1. alpha-cristobalite SiO2 (101) surface, single silanol coverage 4.9 /nm², reaction Hf-O-H* + TiCl4 → Hf-O-TiCl3* + HCl (next cycle's ligand exchange; following O-H* + HfCl4 → O-HfCl3* + HCl and then O-HfCl3* + H2O → O-HfCl2(OH)* + HCl and then O-HfCl2(OH)* + H2O → O-HfCl(OH)2* + HCl and then O-HfCl(OH)2* + H2O → O-Hf(OH)3* + HCl; the grafted Hf is bonded to one O and one OH of the surface), lateral cell area of 1.63 nm²: transition-state theory on ωB97M-V//r2SCAN+rVV10 (remark: r2SCAN+rVV10 missed its lab check on barriers; a lower path may exist; other bonds change too; the products lie above the transition state) log10 of the reaction rate per free site in s⁻¹ from the gas at 1 Torr and 200 °C 4.2, log10 of the reaction rate per free site in s⁻¹ from the gas at 1 Torr and 300 °C 3.6, log10 of the reaction rate per free site in s⁻¹ from the gas at 1 Torr and 400 °C 3.3
2. H-covered Ge(110) with one adatom bound to each topmost Ge, etch step (*Ge)(*GeH)2GeH + HBr(g) → (*Ge)(*GeH)GeHBr + *GeH2 (HBr breaking the Ge-Ge chain bond), 1.36 nm² slab model: transition-state theory on rev-vdW-DF2//r2SCAN+rVV10 (remark: r2SCAN+rVV10 missed its lab check on barriers) log10 of the reaction rate per free site in s⁻¹ from the gas phase at 1 Torr and 25 °C -20.2, log10 of the reaction rate per free site in s⁻¹ from the gas phase at 1 Torr and 250 °C -10.1, log10 of the reaction rate per free site in s⁻¹ from the gas phase at 1 Torr and 600 °C -4.6, log₁₀ of the surface reaction rate constant k (s⁻¹) from the adsorbed state at 25 °C -13.4, log₁₀ of the surface reaction rate constant k (s⁻¹) from the adsorbed state at 250 °C -2.3
3. otherwise H-terminated Si0.5Ge0.5(001)-(2×1), coherently strained to Si (−2.0% strain), reaction SiH2Cl2(g) → SiH2Cl* + Cl* (dissociative adsorption; SiH2Cl goes to the Ge atom and Cl to the Si atom) at the two atoms of one dimer (bare Si and bare Ge), lateral cell area of 2.36 nm²: transition-state theory on HSE06-D3(BJ)//r2SCAN+rVV10 with a ωB97M-V cluster correction (remark: r2SCAN+rVV10 missed its lab check on barriers; a barrierless path may exist; one random arrangement of the alloy) log10 of the reaction rate per free site in s⁻¹ from the gas at 1 Torr and 400 °C 2.5, log10 of the reaction rate per free site in s⁻¹ from the gas at 1 Torr and 600 °C 2.3, log10 of the reaction rate per free site in s⁻¹ from the gas at 1 Torr and 800 °C 2.1, log10 of the reaction rate per free site in s⁻¹ from the gas at 1 Torr and 1000 °C 2.1, log10 k (s⁻¹) for barrier crossing from the adsorbed state, 400 °C 9.7, log10 k (s⁻¹) for barrier crossing from the adsorbed state, 600 °C 10.2
4. Si(001)-(2×1):Cl surface, apart from the reacting sites, reaction PH3(g) → PH2* + H* (dissociative adsorption) at the two atoms of one dimer (bare Si and bare Si), lateral cell area of 2.36 nm²: transition-state theory on HSE06-D3(BJ)//r2SCAN+rVV10 with a ωB97M-V cluster correction (remark: r2SCAN+rVV10 missed its lab check on barriers) log10 of the reaction rate per free site in s⁻¹ from the gas at 1 Torr and 600 °C 4.7, log10 of the reaction rate per free site in s⁻¹ from the gas at 1 Torr and 800 °C 4.3, log10 of the reaction rate per free site in s⁻¹ from the gas at 1 Torr and 1000 °C 4.0, log10 k (s⁻¹) for barrier crossing from the adsorbed state, 400 °C 5.7, log10 k (s⁻¹) for barrier crossing from the adsorbed state, 600 °C 7.3, log10 k (s⁻¹) for barrier crossing from the adsorbed state, 800 °C 8.3